First-principles data

SnPb (P2/c) / rSCAN / density of states within about 0.2 eV of the Fermi level 0.534 states/eV per atom / mean Fermi velocity 10.12 10⁵ m/s
germanium(IV) selenide (GeSe2), sheet / PBEsol / mean distance to the nearest neighbour 2.553 Å / height between the outermost atoms 3.024 Å / lattice constant a 3.564 Å / mean distance from the Ge site to its 6 nearest neighbours 2.553 Å
copper (Cu) (Fm-3m) / PET-OMat-S (machine-learned potential) / bulk modulus 145 GPa [measured: bulk modulus 131 GPa]
ZrGe2Si3N8 (C2) / r2SCAN / electron effective mass 0.46 m_e